| Crystal | Space group | Theory | Remark | Result |
|---|---|---|---|---|
| HfB2 (11-20) (P6/mmm) on a HfO2 (100) (Pca21) substrate | - | r2SCAN+rVV10 | - | shortest distance across 2.00 Å; interface dipole -0.498 eV |
| Cu (111) (Fm-3m) contact to BaTe2 (100) (I4/mcm) | - | r2SCAN+rVV10 with HSE06 band edges | this method failed a lab check: a barrier's change between two metals on one substrate | electron barrier 0.912 eV; hole barrier 0.168 eV |
| Fm-3m Rh(100) on P4/nmm WO3(001) | - | r2SCAN+rVV10 | this method failed a lab check: work of separation | work of separation 1.06 J/m² |
| a-Al0.5Si0.5O1.27N0.32 on a GaN substrate | - | r2SCAN | a learned potential made the glass | insulator density 2.52 g/cm³; insulator's optical permittivity 2.60 |
| I4/mmm Pt2Si(100) on I-42m Cu2CdSnTe4(103) | - | r2SCAN+rVV10 | this method failed a lab check: work of separation | work of separation 1.45 J/m² |
| AlInN2 (010) (Pmc21) [wurtzite (10-10)]/SrH2 (001) (Pnma) | - | r2SCAN+rVV10 with HSE06 band edges | - | valence offset (film less substrate) 0.488 eV; conduction offset (film less substrate) -1.21 eV |
| Ru(0001) on CaTiO3(001) (orthorhombic perovskite structure) | - | r2SCAN+rVV10 | - | spacing 1.62 Å |
| Gd2BiO2 (001) (I4/mmm) on a SrTiO3 (100) (Pm-3m) substrate | - | r2SCAN+rVV10 | - | shortest distance across 2.59 Å; interface dipole 0.150 eV |
| Pd (111) (Fm-3m) contact to MgO2H2 (0001) (P-3m1) | - | r2SCAN+rVV10 with HSE06 band edges | this method failed a lab check: a barrier's change between two metals on one substrate | electron barrier 5.11 eV; hole barrier 1.43 eV |
| AgMg(110) on HfC(110) (rock salt structure) | - | r2SCAN+rVV10 | - | spacing 2.10 Å |
| GaF3 (01-12) (R-3c) on a Sr3SiO5 (110) (P4/ncc) substrate | - | r2SCAN+rVV10 | - | work of separation 1.69 J/m²; shortest distance across 1.79 Å; interface dipole 3.69 eV |
| Fe3Co3Si2 | R3m, no. 160 | r2SCAN | - | strain at the best simple match to InP(001) 5.9 % |
| Ti3Tc/a-ZrO2 | - | r2SCAN | a learned potential made the glass; this method failed a lab check: effective work function on HfO₂ | effective work function 3.83 eV |
| Bi4Se3 (0001) (R-3m) on an AlGa3N4 (010) (Cm) [wurtzite (11-20)] substrate | - | r2SCAN+rVV10 | - | shortest distance across 2.61 Å; interface dipole -0.405 eV |
| I4/mcm AgAuF4(110) on F-43m GaAs(110) | - | r2SCAN+rVV10 | - | work of separation 0.725 J/m²; shortest distance across 2.06 Å; interface dipole -0.00142 eV |
| Bi on CdZnTe2(110) | - | r2SCAN | - | interface energy 0.460 J/m² |
| Nd2O2Se (01-11) (P-3m1) on a Ba3Nb2O8 (01-12) (R-3m) substrate | - | r2SCAN+rVV10 | - | work of separation 0.782 J/m²; shortest distance across 2.39 Å; interface dipole 1.00 eV |
| HfS2/ZnPS3 vdW heterojunction | - | r2SCAN+rVV10 with HSE06 band edges | - | electron barrier from the lower sheet into the upper -1.54 eV |
| Fm-3m Ir(111) on P42/mnm ZnF2(101) | - | r2SCAN+rVV10 | - | shortest distance across 2.15 Å; interface dipole -0.489 eV |
| AlInAs2 (100) (P-4m2) [zincblende (110)] on an InN (11-20) (P63mc) substrate | - | r2SCAN+rVV10 | - | work of separation 1.64 J/m²; shortest distance across 1.83 Å; interface dipole 0.820 eV |
| AgTi/a-Al2O3 | - | r2SCAN | a learned potential made the glass; this method failed a lab check: effective work function on HfO₂ | effective work function 3.81 eV |
| Ir (100) (Fm-3m) on an Al2O3 (100) (C2/m) substrate | - | r2SCAN+rVV10 | this method failed a lab check: work of separation | work of separation 0.780 J/m² |
| Ti2AlN (0001) (P63/mmc) contact to Ca3VN3 (010) (Cmcm) | - | r2SCAN+rVV10 with HSE06 band edges | this method failed a lab check: a barrier's change between two metals on one substrate | electron barrier 0.206 eV; hole barrier 1.70 eV |
| BaAg5 (11-21) (P6/mmm) on a Ti2O3 (01-12) (R-3c) substrate | - | r2SCAN+rVV10 | - | work of separation 1.16 J/m²; shortest distance across 2.58 Å; contact potential 0.363 eV |